Crystal; Space group; Theory; Remark; Result
ZnYSn2; I4/mmm; PET-OMat-S (machine-learned potential); -; "modulus of rigidity (Hill average) 36.27 GPa; VRH Young's modulus 90.49 GPa; elastic stiffness coefficient c11 104.1 GPa; elastic stiffness coefficient c12 60.55 GPa; elastic stiffness coefficient c13 23.94 GPa; elastic stiffness coefficient c33 115.0 GPa"
cubic Sr6ZrO8; Fm-3m; revTPSS; doubtful: it includes the strain energy of another functional's geometry; formation enthalpy -2.9 eV atom⁻¹